First-principles data

Calculations on Au2CoSn intermetallic [No. 216] with optPBE-vdW yield an average DOS within approximately ±0.2 eV of the Fermi level of 0.869 states/eV per atom, a Fermi velocity averaged over the Fermi surface of 3.297 10⁵ m/s, an electron spin polarization in an energy window around E_F of -61.25 % and a largest local spin magnetic moment μ_spin of 1.332 μ_B.